Simulation summary

We ran PBEsol on r2SCAN geometries on the recoil ejection of Cl from the surface of Cl-passivated 2×1 Si(100) surface with each dimer atom capped by a single Cl (kick 25° from the outward normal at a random open azimuth to the Cl atom, which has 1 Cl-Si bond to the surface and is outermost, 1.18 nm² cell at 0 K) (remark: the same calculation in r2SCAN missed its lab check on differences between elements' cohesive energies) and found that its frozen-atom removal energy (to take neutral Cl far away with every atom frozen) is 4.33 eV.